{"compound": "rhombohedral ordered AlSb0.75As0.25", "space_group": "#166", "system": "P = 6 GPa", "method": "AM05", "N(E) within ~0.2 eV of E_F [states/eV per atom]": 0.375}
{"compound": "orthorhombic InSTl", "space_group": "#63", "system": "at the lattice parameters of KInS", "method": "DFT-PBEsol", "N(E) within ~0.2 eV of E_F [states/eV per atom]": 0.122}
{"compound": "1T-CrTe2", "method": "rVV10", "N(E) within ~0.2 eV of E_F [states/eV per atom]": 0.536, "mean Fermi velocity ⟨v_F⟩ [10⁵ m/s]": 5.015, "spin polarization near the Fermi level [%]": 45.63, "largest on-site spin moment [μB]": 2.772}
{"compound": "trigonal Li2Pt3", "space_group": "#164", "method": "DFT (LDA)", "N(E) within ~0.2 eV of E_F [states/eV per atom]": 0.450}